Simulation summary

| Compound | System | Functional | Remark | Apparent activation energy relative to the gas-phase reactant [eV] |
|---|---|---|---|---|
| CH3CH(CH3)OH* → CH3C(CH3)OH* + H* on Ir(111) with 1.9 hfac ligands per nm² preadsorbed | 1.61 nm² cell, hfac: hexafluoroacetylacetonate | rev-vdW-DF2 | this method missed its lab check on clean surfaces' barriers; the barrier may be too low, as DFT didn't follow the whole path; any barrier to entering the layer is left out | -0.43 |
| surface reaction HCOOH_ads → HCOO_ads + H_ads on Mo(321) with 9.0 × 10¹⁴ cm⁻² of preadsorbed CO | cell cross-section 1.11 nm^2 | rev-vdW-DF2 | this method missed its lab check on clean surfaces' barriers; the layer has a lower arrangement that the search missed; the search may have missed a lower arrangement of the layer; any barrier to entering the layer is left out | -0.51 |
| the reaction HCOOH* → CHOH* + O* on Ru(10-15) precovered with 1.8 (Cp) per nm² | 1.69 nm² cell | rev-vdW-DF2 | this method missed its lab check on clean surfaces' barriers; any barrier to entering the layer is left out | -0.43 |